{"formula": "gas-phase dissociative ionization e⁻ + FeCpMe(CO)2 → FeMe(CO)2 + Cp⁺ + 2 e⁻", "xc": "ωB97M-V//ωB97X-D3(BJ)", "remark": "not checked against measurements; the double hybrid and the other functionals disagree; a ground state's spin is unsure", "thermochemical threshold energy at 0 K [eV]": 11.75}
{"formula": "non-crystalline In–Ga–Zn oxide with [In]:[Ga]:[Zn] = 1:2:1", "case": "Zn atom (bonded to 4 O; 3.84 Å from the defect) at interstitial H (charge -1; as a hydroxyl; nearest metals Ga at 2.4 Å, Zn at 2.6 Å, In at 3.0 Å, Ga at 3.1 Å and Ga at 3.5 Å)", "xc": "LAK on r2SCAN geometries", "remark": "such values missed their lab check; a learned potential made the glass; it may ionize in a larger cell; metals trap two of the electrons, and in HSE06 such forms are almost never as stable as charge +1", "quadrupole coupling C_Q of ⁶⁷Zn [MHz]": -10.5}
{"formula": "1T-hafnium disulfide", "case": "vanadium substituting for hafnium", "xc": "r2SCAN+rVV10 with HSE06 band edges", "remark": "less sure for a partly filled d or f shell; this method missed its lab check", "transition level above valence band (+1/0) [eV]": 0.31, "transition level below conduction band (+1/0) [eV]": 1.54, "transition level above valence band (0/-1) [eV]": 0.65, "transition level below conduction band (0/-1) [eV]": 1.21}
{"formula": "fluorinated monoclinic HfO2(001) surface with 7.6 bridging F atoms per nm²", "case": "O atom (bonded to C, and to Hf of the surface) of intact adsorbed CO2, 0.95 nm⁻² coverage", "xc": "PBEsol ΔSCF on r2SCAN+rVV10 geometries", "remark": "not checked against measurements; one of several forms of this termination; the surface is metastable, as it has a lower form", "core-level O 1s binding-energy shift (relative to O bonded to C in gaseous CO2) [eV]": -0.45}
{"formula": "polar Pca2₁ phase of Hf0.75Zr0.25O2 with 3.12 cat.% Mg and compensating vacancies on 1.56% of O sites", "case": "zero external stress, random alloy modelled by one Hf23Zr8MgO63 SQS", "xc": "r2SCAN+rVV10", "remark": "not checked against measurements", "mean optical permittivity": 4.74}
{"formula": "one Zr adatom at the A step of Rh(111), the step with a square microfacet", "xc": "PBEsol", "energy at the step's foot relative to the terrace [eV]": -1.088}
{"formula": "penetration of atomic hydrogen into the aluminum-terminated (110) surface of Al3Ti", "case": "H at 1.4 at./nm², from its strongest binding site up to 2.15 Å under the surface to its strongest 2.15 to 5 Å under it, uncorrected for tunneling", "xc": "BEEF-vdW + harmonic transition-state theory on rescaled rev-vdW-DF2 geometries and vibrations", "remark": "not checked against measurements", "log10 of the rate constant in s⁻¹ (200 °C)": 10.9, "log10 of the rate constant in s⁻¹ (300 °C)": 11.3, "log10 of the rate constant in s⁻¹ (400 °C)": 11.6}
{"formula": "non-crystalline In–Ga–Zn oxide with [In]:[Ga]:[Zn] = 3:1:2", "case": "O atom (bonded to 3 In and 1 Zn; to 2 In and 1 Zn without the defect; 2.74 Å from the defect) at interstitial H (charge +1; as a hydroxyl; nearest metals Zn at 2.5 Å, In at 2.5 Å, In at 2.8 Å, In at 2.9 Å and Ga at 2.9 Å)", "xc": "HSE06 on r2SCAN geometries", "remark": "such values missed their lab check; a learned potential made the glass; the sign means little, as η is near 1", "quadrupole coupling C_Q of ¹⁷O [MHz]": 3.44}
{"formula": "Al2O3 on Si(001)", "case": "O atom (bonded to 3 Al at 1.79 to 1.94 Å; 6.4 Å from the defect's centre; 2.8 Å into the amorphous Al2O3 from the interface) at an O vacancy with added 2 H (charge 0; 0.2 Å into the Si from the interface) in a stack", "xc": "PBEsol ΔSCF on HSE06 geometries", "remark": "atoms' shifts narrowly missed their lab check; one small model of the interface; includes a wider rearrangement of the stack", "core-level O 1s binding-energy shift (relative to the same atom without the defect) [eV]": 0.06, "initial-state part of the O 1s shift (relative to the same atom without the defect) [eV]": 0.12, "final-state (screening) part of the O 1s shift (relative to the same atom without the defect) [eV]": -0.06}
{"formula": "ordered Hf0.5Zr0.5O2", "sg": "Pc", "case": "Sb_Hf defect, polar orthorhombic phase, Hf and Zr in alternate (001) planes, charge 0, spin 1/2, about C1 symmetry, nucleus: O with 1 Sb at 2.04 Å, 1 Hf at 2.13 Å and 1 Zr at 2.17 Å, 2.04 Å from the atom with the most spin", "xc": "HSE06", "remark": "this charge is never the stable one", "net p spin on the atom (in its PAW sphere) [electrons]": 0.108}
{"formula": "amorphous InGaZnO4 with 6.9 OH per nm²", "case": "band of the Hf-O stretch of O bonded to Hf and two Zn (mixed with the symmetric Zn-O stretch of O bonded to Hf and two Zn; one mode per cell) at the reacting site before the step O-H* + O-HfCl3* → (O)2HfCl2* + HCl (earlier: HfCl4 binds at O-H and loses Cl as HCl), 1.2 nm² cell", "xc": "PBEsol", "remark": "such values missed their lab check in r2SCAN+rVV10; one small patch, and a learned potential made the glass", "harmonic wavenumber [cm-1]": 701}
{"formula": "zinc oxide", "case": "Al_Zn defect, charge +1, C3v symmetry, local vibrational mode: the 3rd highest of 5, mostly of atoms other than the defect's Al", "xc": "HSE06 at r2SCAN's lattice", "remark": "its lab check passed, but had no case like this", "harmonic wavenumber [cm-1]": 665}